Simulation summary

optB88-vdW//rev-vdW-DF2 predicts that the surface reaction CHCC_ads → CCC_ads + H_ads on single-crystal Mo(111) (remark: not checked against measurements) has a Δ$_r$E for separately adsorbed species of 0.56 eV. r²SCAN-D4/SMD//B3LYP-D4 gives the step Si(CH3)3(NHSi(OH)3) + HF → Si(CH3)3(NH2) + SiF(OH)3 in aqueous medium (1 M in pure H2O, no dissociation, no explicit solvent waters) (remark: checked against only a few measurements; the continuum hydrates HF too weakly) a free-energy change ΔG from reactants to products at 25 °C of -74.5 kJ mol⁻¹. transition-state theory on ωB97M-V//r²SCAN+rVV10 predicts that bis(ethylcyclopentadienyl)ruthenium adsorbed on AlN(0001), with NH2 on three in four of the top Al atoms and NH3 on the rest (1.00 nm² cell, gas at 10 Pa) (remark: not checked against measurements; crowded by its periodic images; the polar slab has an unscreened field) has a log₁₀ of the equilibrium fractional surface coverage of the undissociated molecule at 250 °C, reactions excluded of -5.2. DD-RSH-CAM gives Re$_{In}$ in bixbyite In$_2$O$_3$ (on the 24d site with 6 O neighbours at a mean 2.19 Å) (remark: this charge state isn't settled) a nearest-neighbour distance d$_{NN}$ of Re (neighbour: O), charge +4 of 1.79 Å, a Δr(Re) from the lattice site, q = +4 of 0.04 Å, a nearest-neighbour distance d$_{NN}$ of Re (neighbour: O), charge +3 of 1.80 Å, a Δr(Re) from the lattice site, q = +3 of 0.04 Å, a nearest-neighbour distance d$_{NN}$ of Re (neighbour: O), charge +2 of 1.91 Å and a Δr(Re) from the lattice site, q = +2 of 0.00 Å. HSE06 on r²SCAN geometries predicts that an In atom (bonded to 6 O at 2.03 to 2.26 Å) in amorphous InGaZnO$_4$ (a-InGaZnO$_4$) (defect-free, quenched sample 5) (remark: such values missed their lab check, which had only other elements; a learned potential made the glass) has a quadrupole coupling constant C_Q of ¹¹⁵In of -220 MHz. r2SCAN gives F-43m InP containing 7.3×10²⁰ cm⁻³ of Mg_In defects (3.7% of In sites) (periodic array of neutral dopants, at the undoped r2SCAN+rVV10 lattice, no spin-orbit coupling) (remark: not checked against measurements) an impurity potential seen by holes 0.28 eV from E$_V$ at a crystal momentum transfer of 0.62 Å⁻¹ (rms matrix element × V$_{cell}$) of 7 eV Å³. HSE06 + Boltzmann transport with a constant mean free path gives tetragonal AgSbTe$_2$ [P4/mmm] (r2SCAN structure) (remark: not checked against measurements; without dispersion, so weakly bound layers or chains may lie too far apart; the lattice has imaginary phonons at 295 K in one or more functionals) a transverse orbital magnetoresistance Δρ/ρ at Bλ = 100 T nm (averaged over three axes) of 7.7 %, a transverse orbital magnetoresistance Δρ/ρ at Bλ = 1000 T nm (averaged over three axes) of 240 %, a relative resistivity change from orbital motion in a longitudinal magnetic field, averaged over three axes at Bℓ = 100 T nm of 3.0 % and a relative resistivity change from orbital motion in a longitudinal magnetic field, averaged over three axes at Bℓ = 1000 T nm of 52 %. ωB97M-V//ωB97X-D3(BJ) predicts that the gas-phase reaction Si(CH3)3(N(CH3)2) + cyclo[NHSiH2NHSiH2] → Si(CH3)3(NHSiH2NHSiH2N(CH3)2) (second reactant: a molecular model of a silazane ring of two Si; surface modeled: silicon nitride) (remark: not checked against measurements; a structure keeps a stray imaginary mode) has an enthalpy of activation at 298 K (singlet pathway, from separated reactants) of 41.6 kJ mol⁻¹. RPBE at r²SCAN's lattice gives Be on In's site next to interstitial H in zinc-blende InP [F-43m] (charge 0, C3v symmetry, local vibrational mode: the highest of 7 found about its light atoms, mainly a stretch of P-H) (remark: further local modes may be missing) a harmonic frequency calculated in the 64-atom host supercell with one k-point of 2254 cm⁻¹. r2SCAN gives an O atom (neighbours Zn at 1.97 Å (which has 4 O), Zn at 2.02 Å (4 O), In at 2.08 Å (5 O), Zn at 2.10 Å (5 O); 2.47 Å from the defect) at an O vacancy (charge +2; the missing O was bonded to 2 In and 2 Zn; nearest metals Zn at 2.1 Å, In at 2.4 Å, In at 2.5 Å, Zn at 2.5 Å and In at 3.2 Å) in a-In–Ga–Zn–O with cation ratio In:Ga:Zn = 3:1:2 (remark: such values missed their lab check; a learned potential made the glass; the sign means little, as η is near 1) a ¹⁷O QCC (C_Q) of -2.66 MHz and a quadrupole asymmetry parameter η of 0.93. PBE0-D3(BJ) predicts that the gas-phase reaction InMe3 + H2S → InMe2(SH) + CH4 has a transition-state imaginary wavenumber (magnitude) of 1063 cm⁻¹, a d$_{TS}$(S-H), breaking bond of 1.580 Å, a d$_{TS}$(In-C), breaking bond of 2.360 Å, a C-H distance of the forming bond at the TS of 1.560 Å and an In-S distance of the forming bond at the TS of 2.718 Å. r²SCAN+rVV10 predicts that a free-standing (112) film of 8 cation layers cut from tetragonal (P42/nmc) HfO2 (indexed on a 3.6 × 3.6 × 5.2 Å cell, with 1 HF taken up on each face per 36 Å² cell) (remark: not checked against measurements; it may have no barrier to the lower form; only metastable) has a surface excess stress parallel to the cell edge of length 5.04 Å (positive values indicate tension) of -2.04 N/m, a transverse surface stress (90° to the 5.04 Å cell axis, tensile > 0) of 3.09 N/m and an abs. shear surface stress (along the 5.04 Å cell axis) of 0.54 N/m.